DFT results

GaMnPdRh(12-2) surface [P21/m] | r²SCAN | work function: 4.70 eV
Ca2CuNi4O15Sr4 [C2] | r²SCAN (remark: the magnetic order is undecided) | magnetic moment: 0.04 μB per atom
BGdS3 [Pna21] | HSE06 | calculated least direct gap: 3.40 eV
IrO6Sr3(01-12) surface [R-3c] | r²SCAN | ionization energy: 3.32 eV
InS2Ta [P-6m2] | a learned potential, on slabs that it relaxed and DFT didn't | mean surface energy of the equilibrium shape, from slabs that a learned potential relaxed and DFT didn't: 0.87 J/m² | share of the equilibrium shape on its main form of face, from slabs that a learned potential relaxed and DFT didn't: 33 % | flatness of the equilibrium shape, from slabs that a learned potential relaxed and DFT didn't: 2.14 | elongation of the equilibrium shape, from slabs that a learned potential relaxed and DFT didn't: 1 | sphericity of the equilibrium shape, from slabs that a learned potential relaxed and DFT didn't: 0.88
Na2O4Sr3(0001) surface [R-3m] | band alignment in G0W0 (on r²SCAN's bands) | ionisation energy by G0W0 at the most stable face: 4.04 eV | electron affinity by G0W0: -1.52 eV
Lu4N5Sc [I4/m] | HSE06 | calculated band gap: 0.87 eV
Rb2Se2Zn [Ibam] | r²SCAN+rVV10 | volume: 31.6 Å³ per atom